| Formula | System | Theory | F_restoring on TiO₃ at t = 8.57 fs [eV/Å] | F_restoring on TiO₃ at t = 17.62 fs [eV/Å] | F_restoring on TiO₃ at t = 27.25 fs [eV/Å] | F_restoring on TiO₃ at t = 39.85 fs [eV/Å] | F_restoring on TiO₃ at t = 54.91 fs [eV/Å] | F_restoring on TiO₃ at t = 76.51 fs [eV/Å] |
|---|---|---|---|---|---|---|---|---|
| initially bare TiN(100), then modified (N replaced by 2 O: 2.8 per nm²) | recoil ejection of TiO3 from the surface, kick along the outward normal to the group TiO3 as a whole with ligands that it shared with its neighbours, which has 3 Ti-N and 8 O-Ti bonds to the surface and whose Ti lies 1.64 Å below the highest atom, 0.71 nm² cell at 0 K, one trajectory after a recoil of 19.26 eV | r2SCAN molecular dynamics | 5.99 | 8.10 | 7.61 | 5.47 | 4.27 | 2.06 |